Simulation summary

## gaseous GaMe2(hmds), name: (bis(trimethylsilyl)amido)dimethylgallium
binary-encounter-Bethe (BEB) theory on G0W0 levels//ωB97X-D3(BJ) results
remark: not checked against measurements
total ionization cross section at an incident electron energy of 70 eV: 38.2 Å²
total ionization cross section at an incident electron energy of 100 eV: 36.7 Å²
total ionization cross section at an incident electron energy of 200 eV: 28.8 Å²
total ionization cross section at an incident electron energy of 500 eV: 16.8 Å²
total ionization cross section at an incident electron energy of 1000 eV: 10.2 Å²

## gaseous AsHEt, name: ethylhydridoarsenic
binary-encounter-Bethe (BEB) theory on G0W0 levels//ωB97X-D3(BJ) results
remark: not checked against measurements
total ionization cross section at an incident electron energy of 70 eV: 10.8 Å²
total ionization cross section at an incident electron energy of 100 eV: 10.1 Å²
total ionization cross section at an incident electron energy of 200 eV: 7.67 Å²
total ionization cross section at an incident electron energy of 500 eV: 4.33 Å²
total ionization cross section at an incident electron energy of 1000 eV: 2.58 Å²